When orthorhombic CrFeAl₁₂ (space group #38) is calculated with r2SCAN+SOC, the μ_orb of Cr (spins ∥ b) is 0.004 Bohr magnetons, the μ_orb of Fe (spins ∥ b) is 0.015 Bohr magnetons, the Cr orbital magnetic moment (spin quantization axis along c) is 0.003 Bohr magnetons and the Fe orbital magnetic moment (spin quantization axis along c) is 0.016 Bohr magnetons.

When monoclinic MoCoNi₄ (space group #12) is calculated with r2SCAN+SOC, the m_orb(Mo) for M ∥ [3 0 −4] is -0.003 Bohr magnetons and the m_orb(Co) for M ∥ [3 0 −4] is 0.077 Bohr magnetons.